Computed values

Rh2Pt (Immm, orthorhombic) by r2SCAN → interband imaginary permittivity ε″ at 0.5 eV 106, interband imaginary permittivity ε″ at 0.75 eV 70, interband imaginary permittivity ε″ at 1 eV 58, interband imaginary permittivity ε″ at 1.25 eV 48, interband imaginary permittivity ε″ at 1.5 eV 41, interband imaginary permittivity ε″ at 2 eV 27
LiUSn2S5 (Cmc21) by r2SCAN+rVV10 → formation energy -1.05 eV atom⁻¹
UCl3·6H2O (P2/c, monoclinic) by r2SCAN+rVV10 shifted to the HSE06 gap → refractive index n (λ → ∞) 1.61, electronic dielectric constant 2.61, RI at 589 nm 1.64, zero-frequency electronic birefringence Δn(0) 0.024, Δn(589 nm) 0.034, Abbe's number 29
C14H23NOSi (P-1) by r2SCAN+rVV10 → C44 3.7 GPa, C55 7.4 GPa, C66 5.1 GPa, C14 -0.1 GPa, C15 0.7 GPa, C16 0.0 GPa
PtSeCl (P42/mmc, tetragonal) by HSE06 → computed energy gap including spin-orbit interaction 0.00 eV
La2NiGa (P21/m, monoclinic) by r2SCAN → La 5d electron count per atom (filled states) 2.3, E_F-referenced center of mass of the occupied La 5d partial DOS -1.58 eV, La 4f electron count per atom (filled states) 0.2, E_F-referenced center of mass of the occupied La 4f partial DOS -1.27 eV, Ni 3d electron count per atom (filled states) 8.8, E_F-referenced center of mass of the occupied Ni 3d partial DOS -1.92 eV
AuIrF6 (P-1) by r2SCAN → Au 5d electron count per atom (filled states) 9.3, DOS-weighted average of E − E_VBM over occupied Au 5d states -2.35 eV, Ir 5d electron count per atom (filled states) 6.4, DOS-weighted average of E − E_VBM over occupied Ir 5d states -3.62 eV, F 2p electron count per atom (filled states) 5.5, DOS-weighted average of E − E_VBM over occupied F 2p states -4.90 eV
Mg4NiPt5 (P4/mmm, tetragonal) by r2SCAN → formation energy -0.73 eV atom⁻¹